Simulation summary

crystal  space group  system  method  remark  formation energy [eV]
Sr3ZrFe2O9  P-3m1  neutral Sr vacancy (site 1 of 2), 45-atom cell, from the pure elements  DFT (r2SCAN)  -  8.51
Ti2CuAl3  P63/mmc  neutral Ti-on-Al antisite defect, 36-atom cell, μ_i = μ_i(pure element)  BEEF-vdW  doubtful: it includes the strain energy of another functional's geometry  1.05
Mo6CoPt  P4/mmm  neutral Co vacancy, 32-atom cell, μ_i = μ_i(pure element)  BEEF-vdW  doubtful: it includes the strain energy of another functional's geometry  2.46
Fe11Co5  P4/mmm  neutral Fe vacancy (site 3 of 4), 32-atom supercell, Fe-rich conditions  SevenNet-l3i5 (machine-learned potential)  -  1.84